[HSEsol] monoclinic CuIn23Sb8S48 (Pm, no. 6): calculated band gap with spin-orbit coupling = 0.84 eV, density = 4.76 g/cm³, energy above competing phases = 57 meV/atom
[r2SCANh] trigonal Ca23HgSb8(BO3)8 (P3, no. 143): calculated band gap with spin-orbit coupling = 1.11 eV, density = 3.63 g/cm³, energy above competing phases = 13 meV/atom
[hybrid DFT (HSE06)] monoclinic lithium lanthanum bismuth oxide (LiLaBi4O12) (P2_1/m, no. 11): calculated band gap with spin-orbit coupling = 2.68 eV
[hybrid DFT (HSE06)] rhombohedral Na3CuTa3NbO12 (R3, no. 146): calculated band gap with spin-orbit coupling = 2.28 eV
[r2SCANh] monoclinic Ga16Al15Si2As31 (Cm, no. 8): calculated band gap with spin-orbit coupling = 1.64 eV, density = 4.47 g/cm³, energy above competing phases = 19 meV/atom
[hybrid DFT (HSE06)] Ba4Zr3TiO12 (Im-3m): calculated band gap with spin-orbit coupling = 4.15 eV
[hybrid DFT (HSE06)] trigonal ordered Ga0.125Al0.875Sb (P3m1, no. 156): calculated band gap with spin-orbit coupling = 1.08 eV
[r2SCANh] Sr32PbGe7N32 (C2): calculated band gap with spin-orbit coupling = 1.89 eV, density = 4.99 g/cm³, energy above competing phases = 56 meV/atom